## skutterudite rhodium triantimonide
PET-OMAD-S (machine-learned potential) results
Hill shear modulus: 51.06 GPa
Young's modulus (Voigt–Reuss–Hill average): 128.6 GPa
elastic tensor component C11: 176.6 GPa
elastic tensor component C12: 45.13 GPa
elastic tensor component C44: 43.08 GPa
polycrystalline Poisson's ratio ν (Hill average): 0.259

## rhombohedral Ga2Al3P4As (R3m)
GFN1-xTB (tight binding) results
Hill shear modulus: 36.31 GPa
Young's modulus (Voigt–Reuss–Hill average): 92.14 GPa
elastic tensor component C11: 122.4 GPa
elastic tensor component C12: 43.39 GPa
elastic tensor component C13: 34.30 GPa
elastic tensor component C33: 129.0 GPa

## rhombohedral Li2VNbO6 (R-3)
SevenNet-l3i5 (machine-learned potential) results
Hill shear modulus: 78.03 GPa
Young's modulus (Voigt–Reuss–Hill average): 196.9 GPa
elastic tensor component C11: 236.0 GPa
elastic tensor component C12: 68.04 GPa
elastic tensor component C13: 99.84 GPa
elastic tensor component C33: 234.7 GPa

## trigonal BeZn2S2Se (P3m1)
PET-OMAD-S (machine-learned potential) results
Hill shear modulus: 35.81 GPa
Young's modulus (Voigt–Reuss–Hill average): 92.73 GPa
elastic tensor component C11: 126.0 GPa
elastic tensor component C12: 50.17 GPa
elastic tensor component C13: 43.17 GPa
elastic tensor component C33: 153.9 GPa

## hexagonal LuAl3C3 (P63/mmc)
DFT (PBEsol) results
Hill shear modulus: 145.8 GPa
Young's modulus (Voigt–Reuss–Hill average): 340.6 GPa
elastic tensor component C11: 375.1 GPa
elastic tensor component C12: 95.12 GPa
elastic tensor component C13: 69.76 GPa
elastic tensor component C33: 326.9 GPa

## cubic Ta3VC4 (Pm-3m)
SevenNet-0 (machine-learned potential) results
Hill shear modulus: 122.5 GPa
Young's modulus (Voigt–Reuss–Hill average): 327.7 GPa
elastic tensor component C11: 618.8 GPa
elastic tensor component C12: 194.2 GPa
elastic tensor component C44: 83.37 GPa
polycrystalline Poisson's ratio ν (Hill average): 0.337

## trigonal MgCdPI (P3m1)
PBEsol+D3(BJ) results
Hill shear modulus: 7.89 GPa
Young's modulus (Voigt–Reuss–Hill average): 21.89 GPa
elastic tensor component C11: 78.48 GPa
elastic tensor component C12: 45.47 GPa
elastic tensor component C13: 9.06 GPa

## trigonal Ag2CuIn (P3m1)
MACE-MPA-0 (machine-learned potential) results
Hill shear modulus: 19.22 GPa
Young's modulus (Voigt–Reuss–Hill average): 53.05 GPa
elastic tensor component C11: 87.18 GPa
elastic tensor component C12: 63.81 GPa
elastic tensor component C13: 61.29 GPa
elastic tensor component C33: 122.0 GPa

## monoclinic CuScW2O8 (P2)
MACE-MPA-0 (machine-learned potential) results
Hill shear modulus: 41.55 GPa
Young's modulus (Voigt–Reuss–Hill average): 111.8 GPa
polycrystalline Poisson's ratio ν (Hill average): 0.345
polycrystalline P-wave velocity: 5.040 km s⁻¹
transverse sound velocity vt of the polycrystalline aggregate: 2.449 km s⁻¹
ΘD (elastic): 357.2 K

## tetragonal niobium monoarsenide (NbAs) (I41md)
r2SCAN meta-GGA results
Hill shear modulus: 94.76 GPa
Young's modulus (Voigt–Reuss–Hill average): 240.0 GPa
elastic tensor component C11: 289.2 GPa
elastic tensor component C12: 143.1 GPa
elastic tensor component C13: 114.7 GPa
elastic tensor component C33: 234.6 GPa

## V2TaMoSi4 (Pmm2)
SevenNet-l3i5 (machine-learned potential) results
remark: doubtful: it relaxed to a cell whose proportions differ from the given one's by over 8%
Hill shear modulus: 69.28 GPa
Young's modulus (Voigt–Reuss–Hill average): 184.6 GPa

## rhombohedral IrCo3Si4 (R3)
MACE-MPA-0 (machine-learned potential) results
Hill shear modulus: 115.4 GPa
Young's modulus (Voigt–Reuss–Hill average): 300.2 GPa
elastic tensor component C11: 396.9 GPa
elastic tensor component C12: 165.8 GPa
elastic tensor component C13: 176.6 GPa
elastic tensor component C33: 435.9 GPa